According to r2SCAN, the (100) surface plane of monoclinic Mn-Fe compound Mn3Fe4 (space group C2/m, monoclinic) (8.0 Å film) (remark: doubtful) has an electron work function of 4.02 eV. According to HSE06, nickel replacing aluminum in monoclinic aluminum niobate (space group C2/m, monoclinic) (1 in 6) (remark: doubtful) has a theoretical widest band gap in the vicinity of the Fermi level of 2.799 eV. According to r2SCAN, the neutral antimony vacancy in tetragonal As1 Ba2 F2 Sb1 Zn2 (space group P4mm, tetragonal) (32-atom cell, from the pure elements) has a formation enthalpy of 2.35 eV. At the PBEsol level, rhombohedral W-Mo compound W7Mo (space group R-3m, rhombohedral) shows an electronic density of states near the Fermi level (within about 0.4 eV) of 0.498 states/eV per atom. At the HSE06 level, the (11-20) surface plane of trigonal NaLiZnTe2 (sodium lithium zinc telluride) (space group P3m1, trigonal) (6.6 Å film) shows an IP of 5.58 eV. At the PBEsol level, YNi2Ga (space group R-3m) shows a lowest q = 0 optical phonon frequency ν_opt (minus sign if imaginary) of 113.9 cm⁻¹. At the PBEsol level, a neutral O vacancy (site 1 of 3) in CaPbHf2O6 (space group Imm2) (40-atom cell, from the pure elements) shows a formation enthalpy of 5.99 eV. At the v2-sregTM level, a film, in (100) orientation, of RhPdAs (rhodium palladium arsenide) (about 8 Å thick (on the ordered crystal's own axes), with Ir for the outermost Rh) shows an electronic density of states near the Fermi level (within about 0.2 eV) of 0.543 states/eV per atom. At the PET-OMat-S (machine-learned potential) level, tetragonal Ti-Ir-Al compound Ti2IrAl8 (space group P4/mmm, tetragonal) shows an atomic volume of 16.3 Å3/atom. At the HSE06 level, the (100) surface plane of tetragonal As1 Cl1 Nb1 O5 Rb1 (space group P4/nmm, tetragonal) (6.7 Å film) shows a mean distance to the closest neighbouring atom of 1.881 Å, a separation of the film's two opposite outermost atomic planes of 7.325 Å and a separation of the closest pair of atoms of 1.620 Å. At the HSE03 level, YAgSe2 (space group P212121) shows a theoretical VBM–CBM gap of 1.93 eV. According to r2SCAN+SOC, the neutral hafnium vacancy (next to 3 C and 3 N) in trigonal C1 Hf2 N5 Nb4 (space group P3m1, trigonal) (48-atom cell) has an electronic density of states near the Fermi level (within about 0.4 eV) of 0.289 states/eV per atom.